Computed values

Crystal; Space group; Case; Functional; E_form [eV]
BiCl (bismuth(I) chloride); C2/m; V_{Bi}⁰ (3-fold site), 24-atom supercell, Cl-rich conditions; rVV10; -0.2